Crystal, Symmetry, System, Method, Result
HgCd2S2Se, No. 44, -, PET-OMAD-S (machine-learned potential), wavenumber of the lowest-lying optical phonon at the Brillouin zone centre (negative if imaginary) 27.19 cm⁻¹
Ta-Zr compound Ta2Zr5, No. 139, -, PBEsol, wavenumber of the lowest-lying optical phonon at the Brillouin zone centre (negative if imaginary) 52.37 cm⁻¹
B3 AlSb, -, strained +2.25% in shear between [110] and [001], PBEsol, wavenumber of the lowest-lying optical phonon at the Brillouin zone centre (negative if imaginary) 310.1 cm⁻¹
SrLaAg2Si2 (strontium lanthanum silver silicide), No. 164, -, SevenNet-l3i5 (machine-learned potential), wavenumber of the lowest-lying optical phonon at the Brillouin zone centre (negative if imaginary) 73.32 cm⁻¹
ZrIrCu, Cmcm, at 15 GPa, r2SCAN, wavenumber of the lowest-lying optical phonon at the Brillouin zone centre (negative if imaginary) 98.06 cm⁻¹
B4CO4, No. 82, at a pressure of 10 GPa, r2SCAN, wavenumber of the lowest-lying optical phonon at the Brillouin zone centre (negative if imaginary) 504.4 cm⁻¹; directionally averaged lattice thermal conductivity κL at 300 K 189.2 W m-1 K-1; lattice thermal conductivity perpendicular to the c axis at 300 K 190.4 W m-1 K-1; lattice contribution to the c-axis thermal conductivity at 300 K 186.7 W m-1 K-1; orientation-averaged phonon thermal conductivity at 300 K for isotopically pure material 204.1 W m-1 K-1
MgMoN2, P63/mmc, -, SevenNet-0 (machine-learned potential), wavenumber of the lowest-lying optical phonon at the Brillouin zone centre (negative if imaginary) 86.31 cm⁻¹
Cs2HgSe (cesium mercury selenide), No. 225, -, PET-MAD-S 1.6 (machine-learned potential), wavenumber of the lowest-lying optical phonon at the Brillouin zone centre (negative if imaginary) 36.41 cm⁻¹
AgGaGeSe4, No. 82, -, WC, wavenumber of the lowest-lying optical phonon at the Brillouin zone centre (negative if imaginary) 51.49 cm⁻¹
MgY2F8 (magnesium yttrium fluoride), No. 12, "+3% strain along [010], no Poisson relaxation", r2SCAN+D3(BJ)-ATM, wavenumber of the lowest-lying optical phonon at the Brillouin zone centre (negative if imaginary) 114.5 cm⁻¹; direction-averaged optical dielectric constant 2.243; direction-averaged n(0) 1.498
Mg-Y-Zn-Hg compound MgYZn2Hg, No. 119, -, r2SCAN, wavenumber of the lowest-lying optical phonon at the Brillouin zone centre (negative if imaginary) 81.24 cm⁻¹
ZnNbF6 (zinc niobium fluoride), No. 149, +1.6% (0001) biaxial strain, PET-OMAD-S (machine-learned potential), wavenumber of the lowest-lying optical phonon at the Brillouin zone centre (negative if imaginary) 104.2 cm⁻¹